{"formula": "hexagonal LaPdSi", "sg": "P-6m2", "case": "+1.2% uniaxial strain along [1-100]", "xc": "PET-MAD-S 1.6 (machine-learned potential)", "remark": "without LO-TO splitting", "maximum zone-center phonon frequency (no LO-TO splitting) [cm^-1]": 271}
{"formula": "orthorhombic Sc4As3Te", "sg": "Cmmm", "xc": "LAK", "remark": "doubtful: it includes the strain energy of another functional's geometry", "E_form [eV atom⁻¹]": -1.34}
{"formula": "orthorhombic YMoN3", "sg": "Pmc21", "xc": "DFT (r2SCAN)", "E_form [eV atom⁻¹]": -1.09}
{"formula": "hexagonal ScTaB4", "sg": "P6/mmm", "xc": "DFT (r2SCAN)", "ρλ along the c-axis [10⁻¹⁶ Ω m²]": 29.71}
{"formula": "hexagonal Zn3Ru", "sg": "P63/mmc", "xc": "WC", "DOS near EF (about ±0.2 eV) [states/eV per atom]": 0.417}
{"formula": "Zn4SSeTe2", "sg": "I-42m", "xc": "Stillinger-Weber (force field)", "cell volume per atom [Å³ per atom]": 24.9}
{"formula": "LaMnFeSi2", "sg": "I-4m2", "xc": "DFT (r2SCAN)", "cell volume per atom [Å³ per atom]": 17.9}
{"formula": "trigonal YCuS2", "sg": "P3m1", "case": "on the lattice of YCuSe2", "xc": "DFT (PBEsol)", "remark": "without LO-TO splitting", "maximum zone-center phonon frequency (no LO-TO splitting) [cm^-1]": 276}
{"formula": "tetragonal Y2CuIn", "sg": "P4/mmm", "xc": "BEEF-vdW", "E_form [eV atom⁻¹]": -0.37}
{"formula": "NbFeNiSi2", "sg": "I-4m2", "xc": "DFT (r2SCAN)", "crystal density [g/cm^3]": 6.871, "average distance from each atom to its closest neighbor [Å]": 2.335, "a [Å]": 3.603, "c [Å]": 9.814, "average nearest-neighbor distance at the 16-coordinate Nb site [Å]": 2.921}
{"formula": "hexagonal AuLiIn2O4", "sg": "P-6m2", "case": "at 4 GPa", "xc": "PET-OMat-S (machine-learned potential)", "min. optical phonon freq. at Γ (imag. as negative) [cm^-1]": -163.7}
{"formula": "monoclinic Ac4N2S3", "sg": "C2/m", "xc": "DFT (r2SCAN)", "cell volume per atom [Å³ per atom]": 28.2}
{"formula": "tetragonal BaYSe2F", "sg": "P4/mmm", "case": "-3% biaxial strain in the (001) plane, other dimensions held", "xc": "hybrid DFT (HSE06)", "calculated bandgap energy [eV]": 2.27}
{"formula": "cubic Li4HF3", "sg": "Pm-3m", "case": "+1.5% shear strain between [110] and [001]", "xc": "r²SCAN+D4", "min. optical phonon freq. at Γ (imag. as negative) [cm^-1]": 246.7, "mean high-frequency relative permittivity": 2.228, "isotropically averaged refractive index n(λ → ∞)": 1.493}
{"formula": "ZnY2", "sg": "P4/mmm", "xc": "hybrid DFT (HSE06)", "DOS near EF (about ±0.2 eV) [states/eV per atom]": 0.917}
{"formula": "trigonal CuGaSTe", "sg": "P-3m1", "xc": "r²SCAN+D3(BJ)", "min. optical phonon freq. at Γ (imag. as negative) [cm^-1]": 16.98}